| compound | space group | method | remark | result | observed |
|---|---|---|---|---|---|
| orthorhombic Y$_2$CuN | Cmcm | r2SCAN | - | imaginary dielectric function ε$_2$ (interband only) at 0.5 eV 21; imaginary dielectric function ε$_2$ (interband only) at 0.75 eV 23; imaginary dielectric function ε$_2$ (interband only) at 1 eV 21; imaginary dielectric function ε$_2$ (interband only) at 1.25 eV 17; imaginary dielectric function ε$_2$ (interband only) at 1.5 eV 14; imaginary dielectric function ε$_2$ (interband only) at 2 eV 8.8 | - |
| monoclinic BaZn$_2$F$_7$ | P2$_1$/c | HSE06 | - | calculated smallest valence-to-conduction band separation at the same k-point 0.23 eV | - |
| hexagonal Mg$_5$Pd$_3$Ag | P6$_3$/mcm | r2SCAN | - | shortest Mg–Pd bond length 2.63 Å; shortest Mg–Ag bond length 2.78 Å; d$_{NN}$(Mg–Mg) 2.80 Å | - |
| DyBi2O4Cl | P4/mmm | HSE06 | 4f levels left out | calculated energy band gap 2.41 eV | - |
| Co3NbO8 | P1 | HSE06 | - | max abs(m) in Co atomic spheres 1.06 μB | - |
| rhombohedral NaY$_2$PaS$_6$ | R3 | r2SCAN+rVV10 | - | valence-band separation E$_{v1}$ − E$_{v2}$ 0.00 eV | - |
| triclinic selenium disulfide | P1 | r2SCAN+rVV10 | - | stiffness matrix element C$_{44}$ 5.7 GPa; stiffness matrix element C$_{55}$ 2.7 GPa; stiffness matrix element C$_{66}$ 5.3 GPa; stiffness matrix element C$_{14}$ -1.0 GPa; stiffness matrix element C$_{15}$ 0.2 GPa; stiffness matrix element C$_{16}$ -0.1 GPa | - |
| orthorhombic LaY$_4$S$_5$ | Immm | r2SCAN | - | La-5d N(E$_F$) per eV per La atom 0.73; La-4f N(E$_F$) per eV per La atom 0.22; Y-4d N(E$_F$) per eV per Y atom 0.77; S-3p N(E$_F$) per eV per S atom 0.075 | - |
| monoclinic Mg$_2$AlSn | P2$_1$/m | r2SCAN | - | calculated energy band gap 0.00 eV | - |
| Ca2La4As3N2 | I4/mmm | r2SCAN+rVV10 | - | 4p-projected electron count per As site in the occupied bands 4.2; occupied As 4p band center relative to the Fermi level -2.37 eV; 2p-projected electron count per N site in the occupied bands 4.0; occupied N 2p band center relative to the Fermi level -2.78 eV | - |
| tetragonal Fe$_3$Pd$_4$Cu | I4/mmm | r2SCAN | - | Drude plasma frequency 5.64 eV; root mean square (RMS) electron velocity on the Fermi surface 5.25 ×10⁵ m/s; ρ$_{0λ}$ product 11.8 ×10⁻¹⁶ Ω m²; lowest plasma frequency ω$_p$ 5.51 eV; largest principal plasma frequency 5.89 eV; ρλ along the most favorable axis 11.7 ×10⁻¹⁶ Ω m² | - |
| tetragonal Pt$_9$Al$_2$Sn | P4/mmm | r2SCAN | - | EFG V$_{zz}$ (Al) -0.22 ×10²¹ V/m²; (V$_{xx}$ − V$_{yy}$)/V$_{zz}$ at the Al site 0.00; abs(C$_Q$) for Al 0.774 MHz; Al NQR frequency ν$_{NQR}$ (highest line) 0.232 MHz; EFG V$_{zz}$ (Sn) 4.24 ×10²¹ V/m²; (V$_{xx}$ − V$_{yy}$)/V$_{zz}$ at the Sn site 0.00 | - |
| anatase-type zirconium oxide | - | r2SCAN shifted to the HSE06 gap | - | static index of refraction (electronic only) 1.96; high-frequency dielectric constant 3.83; RI at 589 nm 1.99; long-wavelength birefringence 0.019; birefringence value (Δn) at λ = 589 nm 0.024; Abbe number V$_d$ 39 | ZrO2 (baddeleyite, P21/c): size of the birefringence = 0.07 (greatest minus least index); ZrO2 (phase not stated): refractive index = 2.2 (at 633 nm), electronic permittivity = 4.84 |
| cubic OsBe$_4$Si | F-43m | r2SCAN | - | 5d-projected electron count per Os site in the occupied bands 7.1; occupied Os 5d band center relative to the Fermi level -3.10 eV; 3p-projected electron count per Si site in the occupied bands 2.3; occupied Si 3p band center relative to the Fermi level -5.47 eV | - |
| tetragonal Y$_5$Pt$_2$Sb | I4/mcm | r2SCAN | - | Drude plasma frequency 1.88 eV; root mean square (RMS) electron velocity on the Fermi surface 2.25 ×10⁵ m/s; ρ$_{0λ}$ product 34.1 ×10⁻¹⁶ Ω m²; lowest plasma frequency ω$_p$ 1.81 eV; largest principal plasma frequency 2.01 eV; ρλ along the most favorable axis 31.9 ×10⁻¹⁶ Ω m² | - |
| monoclinic Mg$_2$In$_{12}$Sn$_5$ | C2/m | r2SCAN | - | calculated E$_{gap}$ with SO coupling 0.00 eV | - |
| tetragonal La$_2$Sc$_4$Ge$_3$O$_2$ | I4/mmm | r2SCAN | - | ε′(633 nm) 8.1; ε$_2$ at 633 nm 12 | - |
| monoclinic RbAgHfTe$_3$ | P2$_1$/m | r2SCAN+rVV10 | - | valence-band separation E$_{v1}$ − E$_{v2}$ 0.27 eV | - |
| C17H17BrO5 | P21 | HSE06 | - | calculated smallest valence-to-conduction band separation at the same k-point 4.63 eV; calculated E$_{gap}$ with SO coupling 4.63 eV | - |
| Cs3Np3SnSe8 | R-3m | r2SCAN+rVV10 | - | abs(m$_{spin}$) on Np (SOC) 3.35 μB; total spin magnetization with SOC 10.27 μB per formula unit | - |
| orthorhombic Th$_2$Al$_2$C$_3$ | Pnnm | r2SCAN | metallic, and in good metals electrons carry most of the heat | ratio of bulk modulus to shear modulus 1.34; longitudinal wave velocity 5.98 km/s; shear wave velocity 3.66 km/s; Debye sound velocity v$_D$ 4.04 km/s; Debye temperature 480 K; lower limit of lattice thermal conductivity 1.2 W/(m·K) | - |
| orthorhombic SrTbCuSe$_3$ | Cmcm | r2SCAN | 4f levels left out | calculated smallest valence-to-conduction band separation at the same k-point 1.54 eV | - |
| orthorhombic ZrTi$_2$Ge | Cmcm | r2SCAN | - | perceptual lightness L* 76; a* (CIELAB colour) 0.00; CIELAB b* (+ yellow, − blue) 1; colour coordinate C* (CIELAB) 1 | - |
| orthorhombic LaAuSe$_2$ | Pbcm | r2SCAN+rVV10 | - | valence-band separation E$_{v1}$ − E$_{v2}$ 0.10 eV | - |